Calculated properties

compound	space group	case	method	remark	work function [eV]
Fe2GeO5	Cmcm	(001) surface, 14.2 Å film	DFT-r2SCAN	doubtful	6.43
Ir3Cu2	R-3m	(10-11) surface, 9.2 Å film	DFT-HSE06	-	5.06
tetragonal LaRuIrP2	P4/nmm	(100) facet, 4.2 Å film	vdW-DF-C09	-	3.61
tetragonal Co4NiAl5	P4/mmm	(110) facet, 6.0 Å film	HSEsol	-	4.85
Au4Ag4Sn	I4/mmm	(110) surface, 6.3 Å film	DFT-r2SCAN	-	4.44
ZrMo4	-	film, in (100) orientation,, about 7 Å thick ({210} on the underlying cubic axes), with W for the outermost Mo	DFT-HSE06	-	4.52
hexagonal Zr3NiCu2Al3	P-62m	(10-10) facet, 5.6 Å film	DFT-r2SCAN	-	3.30
Ti2C	-	film, in (100) orientation,, about 10 Å thick	DFT (LDA)	-	3.02
tetragonal Ba2SnBi2	P4/mbm	(100) facet, 16.8 Å film	DFT-HSE06	-	3.04
BaPdAs	P-6m2	(11-20) surface, 4.3 Å film	rev-vdW-DF2	-	3.51
Pd7Cu5	-	film, in (100) orientation,, about 7 Å thick ({10-10} on the underlying hexagonal axes), with Li for the outermost Cu	DFT-PBEsol	-	4.58
orthorhombic Au2Ag3Cu2	Cmmm	(100) facet, 10.2 Å film	DFT-r2SCAN	-	4.44